1. V5Ru3 in Cmmm: r2SCAN average net Bader charge per V atom 0.81 e, average net Bader charge per Ru atom -1.36 e
2. Ni1 V8 in I4/mmm: r2SCAN C11 308 GPa, C12 152 GPa, C13 146 GPa, C33 298 GPa, C44 44.8 GPa, C66 54.6 GPa
3. Na1 O6 Pb2 Rh1 in R3: r2SCAN O 2p PDOS per atom integrated over occupied states 4.9, centre of gravity of the occupied O 2p states with respect to the Fermi energy -3.35 eV
4. MgCdTe2 in I-42d: r2SCAN+rVV10 Cd 4d PDOS per atom integrated over occupied states 10, centroid of the occupied Cd 4d PDOS (E_VBM = 0) -7.97 eV, Te 5s PDOS per atom integrated over occupied states 1.9, centroid of the occupied Te 5s PDOS (E_VBM = 0) -10.39 eV, Te 5p PDOS per atom integrated over occupied states 5.2, centroid of the occupied Te 5p PDOS (E_VBM = 0) -1.66 eV
5. In1 Na1 Te2 in I4/mcm: r2SCAN+rVV10 sodium electric field gradient (V_zz) 0.167 ×10²¹ V/m², (V_xx − V_yy)/V_zz at the Na site 0.00, magnitude of the Na quadrupole coupling constant 0.421 MHz, highest NQR transition frequency for Na 0.211 MHz, indium electric field gradient (V_zz) -1.91 ×10²¹ V/m², (V_xx − V_yy)/V_zz at the In site 0.00
6. Cu1 O6 Te1 Zn2 in P2_1/c: r2SCAN bulk modulus 142 GPa
7. C2 O6 Rb1 Sb1 in C2/c: r2SCAN rubidium electric field gradient (V_zz) -4.64 ×10²¹ V/m², (V_xx − V_yy)/V_zz at the Rb site 0.06, magnitude of the Rb quadrupole coupling constant 15.0 MHz, highest NQR transition frequency for Rb 7.49 MHz, antimony electric field gradient (V_zz) -29.6 ×10²¹ V/m², (V_xx − V_yy)/V_zz at the Sb site 0.51
8. CoZn7 in Fm-3m: r2SCAN Co 3d projected DOS at the Fermi level (states/eV per Co atom) 1.43, Zn 3d projected DOS at the Fermi level (states/eV per Zn atom) 0.007